Computed values

compound & space group & system & functional & remark & substitution energy [eV] \\
\hline
Cu₄Ti₃ & I4/mmm, #139 & Cd on the Ti site (10-fold site), sublattice concentration 1/15 & DFT-HSE06 & doubtful: it includes the strain energy of another functional's geometry & 0.9 \\
Zn₇S₄Te₃ & R3m, #160 & Se on the Te site (site 1 of 3), sublattice concentration 1/9 & DFT-HSE06 & doubtful: it includes the strain energy of another functional's geometry & -0.8 \\
2H-niobium disulfide & - & Cl on the S site, sublattice concentration 1/16 & MS-B86bl & doubtful: it includes the strain energy of another functional's geometry & -0.7 \\
AlSc₅N₆ & P-3m1, #164 & Cd on the Sc site (site 3 of 3), sublattice concentration 1/20 & DFT-r2SCAN & - & 6.8 \\
A15 niobium-tin & Pm-3n, #223 & Ti on the Sn site, sublattice concentration 1/8 & DFT-HSE06 & doubtful: it includes the strain energy of another functional's geometry & 0.5 \\
Ruddlesden-Popper strontium orthotitanate & - & W on the Ti site, sublattice concentration 1/9 & DFT-PBEsol & - & 3.5 \\
Cu₂SrO₃ & Cmmm, #65 & Sc on the Cu site, sublattice concentration 1/12 & DFT (LDA) & doubtful: it includes the strain energy of another functional's geometry & -6.4 \\
Ba2Ca2PBiO & I4mm & K substituting for Ba (6-fold site), 1 in 10 & DFT-PBEsol & doubtful & 1.5 \\
ZnMgSi₂P₄ & I-4, #82 & As on the P site, sublattice concentration 1/16 & DFT-r2SCAN & - & 0.3 \\
Y₈Ge₃TeSe₄ & R-3m, #166 & S on the Se site (site 1 of 2), sublattice concentration 1/8 & DFT-r2SCAN & - & -0.5 \\
Ga₂Ir₂LaSr & P-3m1, #164 & Pt on the Ir site, sublattice concentration 1/8 & SCAN+rVV10 & doubtful: it includes the strain energy of another functional's geometry & -1.2 \\
Ga2S2Te & I41md & As substituting for Te, 1 in 6 & SevenNet-l3i5 (machine-learned potential) & - & 1.1 \\